amorphous Al2O3 on amorphous InGaZnO4, O atom (bonded to 3 Al at 1.76 to 1.89 Å; 2.7 Å from the defect's centre; 2.4 Å into the amorphous Al2O3 from the interface) at an O vacancy (charge +2; 2.0 Å into the amorphous Al2O3 from the interface) in a stack / r²SCAN ΔSCF on HSE06 geometries (remark: atoms' shifts narrowly missed their lab check; one small model of the interface; includes a wider rearrangement of the stack; the band offset between the layers probably has the wrong sign) / O 1s BE shift (reference: mean peak position inside the amorphous InGaZnO4, defect absent): 0.51 eV
amorphous InGaZnO4 with a low mass density of 4.75 g cm⁻³, O atom (bonded to 1 In, 1 Ga and 1 Zn; 2.70 Å from the defect) (the lower in coupling of 2 such) at an O vacancy holding one H (charge -1; as H on metal; the missing O was bonded to 1 In and 2 Ga; nearest metals Ga at 1.6 Å, Ga at 1.8 Å, In at 2.3 Å, Zn at 3.2 Å and Zn at 3.2 Å) / HSE06 on r²SCAN geometries (remark: such values missed their lab check; a learned potential made the glass; metals trap two of the electrons, and in HSE06 such forms are almost never as stable as charge +1) / C_Q (e²qQ/h) of ¹⁷O: -4.22 MHz